Calculated properties

Calculations on Al in Si(001) at +1% strain under H at Δμ = −0.1 eV with r2SCAN yield a critical Δμ for surface clearing of -1.07 eV, an average surface stress of 0.250 N/m and a distance to the nearest phase transition of 0.082 eV.